Calculated properties

Q: What does PBEsol give for the (010) surface of orthorhombic Sc$_2$PtPdGa$_4$ (Amm2, no. 38) (8.4 Å thick film)?
A: The work function φ is 4.40 eV.

Q: What does HSE06 give for a neutral selenium-on-sulfur antisite in rhombohedral Pb$_7$S$_6$Se (R-3, no. 148) (28-atom supercell)?
A: The average outward displacement of the defect's nearest neighbors is 0.052 Å and the maximum host-atom displacement is 0.091 Å.

Q: What does PBEsol give for the (010) surface of monoclinic Sc$_3$BiS$_6$ (P2$_1$/m, no. 11) (5.6 Å thick film)?
A: The E$_{vac}$ − E$_{CBM}$ is 4.46 eV.

Q: What does HSE12 give for substitutional scandium on the tantalum site (site 1 of 2) in rhombohedral TiTaC (R3m, no. 160) (1/8 substitution)?
A: The density of states N(E) averaged over approximately E$_F$ ± 0.4 eV is 0.362 states/eV per atom.

Q: What does r2SCAN give for substitutional vanadium on the niobium site (site 1 of 4) in monoclinic Ta$_2$Nb$_4$As$_3$P$_3$ (Cm, no. 8) (1/12 substitution)?
A: The density of states N(E) averaged over approximately E$_F$ ± 0.4 eV is 0.241 states/eV per atom.

Task: estimate the rev-vdW-DF2 result for the (010) surface of monoclinic MoRuGe$_4$ (P2$_1$/m, no. 11) (7.0 Å thick film) (remark: doubtful: it includes the strain energy of another functional's geometry).
Answer: γ$_{surf}$ 1.50 J m⁻²

Task: estimate the HSE06 result for a (010) surface slab of PdNiSn (~9 Å thick, indexed on the ordered crystal's axes).
Answer: theoretical E$_{gap}$ 0.00 eV

Task: estimate the HSE06 result for tetragonal MgAu$_7$Al$_2$ (I4/mmm, no. 139).
Answer: density of states N(E) averaged over approximately E$_F$ ± 0.2 eV 0.252 states/eV per atom